{"formula": "B3 zinc monoxide (110)", "case": "8.1 Å slab", "xc": "Tersoff (force field)", "surface energy σ [J/m²]": 0.65}
{"formula": "yttrium monoaluminate (112̄0)", "sg": "R3̄c, No. 167", "case": "8.0 Å slab", "xc": "BLYP", "remark": "doubtful: it includes the strain energy of another functional's geometry", "surface energy σ [J/m²]": 1.08}
{"formula": "LiAg₂Cd (110)", "sg": "P4/mmm, No. 123", "case": "9.1 Å slab", "xc": "PBEsol", "surface energy σ [J/m²]": 0.77}
{"formula": "CuPt-ordered InGaSb₂ (112̄0)", "sg": "R3m, No. 160", "case": "8.9 Å slab", "xc": "MS2", "remark": "doubtful: it includes the strain energy of another functional's geometry", "surface energy σ [J/m²]": 0.47}
{"formula": "VW (100)", "sg": "Cmmm, No. 65", "case": "10.8 Å slab", "xc": "optB88-vdW", "remark": "doubtful: it includes the strain energy of another functional's geometry", "surface energy σ [J/m²]": 3.59}
{"formula": "magnesium metagermanate (100)", "sg": "C2/m, No. 12", "case": "16.0 Å slab", "xc": "PBEsol", "surface energy σ [J/m²]": 0.92}
{"formula": "K₂CdZnBi₂ (112̄0)", "sg": "P6̄m2, No. 187", "case": "7.2 Å slab", "xc": "PBEsol", "surface energy σ [J/m²]": 0.38}
{"formula": "Ta₃CN₂ (010)", "sg": "Amm2, No. 38", "case": "9.2 Å slab", "xc": "PBEsol", "surface energy σ [J/m²]": 3.49}
{"formula": "PtNiGe₂ (010)", "sg": "P2₁/m, No. 11", "case": "5.4 Å slab", "xc": "PBE", "remark": "doubtful: it includes the strain energy of another functional's geometry", "surface energy σ [J/m²]": 1.27}
{"formula": "ZrCoNiSi₂ (100)", "sg": "I4̄m2, No. 119", "case": "7.4 Å slab", "xc": "PBEsol", "surface energy σ [J/m²]": 2.60}
{"formula": "B2 nickel monoaluminide (110)", "case": "12.1 Å slab", "xc": "MEAM (force field)", "surface energy σ [J/m²]": 1.65}
{"formula": "fluorite-type CoSi2", "sg": "Fm-3m", "case": "(111) surface, 9.3 Å film", "xc": "PET-OMat-S (machine-learned potential)", "surface energy σ [J/m²]": 1.28}